DFT results

Crystal & Case & Theory & Remark & Log10 of the uptake rate on Ru(0001) over that on AlN (150 °C) & Log10 of the uptake rate on Ru(0001) over that on AlN (250 °C) & Log10 of the uptake rate on Ru(0001) over that on AlN (350 °C) \\
\hline
adsorbate-free Ru(0001) compared to AlN(0001) with its top-layer Al atoms fully covered by NH$_{2}$ and NH$_{3}$ in a 3:1 ratio & initial uptake of bis(ethylcyclopentadienyl)ruthenium after the inhibitor bis(dimethylamino)dimethylsilane (100 Pa; a full layer wherever it stays), precursor pressure at the surface 10 Pa & transition-state theory on r2SCAN+rVV10 (no better than guessing on published processes) & this method missed its lab check on sticking probabilities; first steps on ideal surfaces, not a film's selectivity; this approach missed its lab check on selectivity; uptake on AlN may be too low; uptake on Ru(0001) is rough & 31.8 & 25.5 & 21.2 \\